r2SCAN meta-GGA predicts that B at the (221)[1-10] Σ9 STGB of fcc Ir (interstitial, 2.25 solute atoms per nm²) has a nearest-neighbor B-Ir distance (shortest) of 2.10 Å, a q_Bader(B solute) of 0.33 e and a dilation normal to the GB plane relative to the clean GB of 0.08 Å.